{"formula": "ordered Sn0.125Ge0.125Si0.75", "sg": "#38", "case": "uniaxial [010] strain of +0.8%", "xc": "DFT-r2SCAN", "energy relative to the unstrained cell [meV/atom]": 0.643, "uniaxial stress, positive in tension [GPa]": 1.189}
{"formula": "zincblende InP", "sg": "#216", "case": "[110]–[001] shear strain: +3.6%", "xc": "DFT-r2SCAN", "energy relative to the unstrained cell [meV/atom]": 4.780, "shear stress [GPa]": 1.650}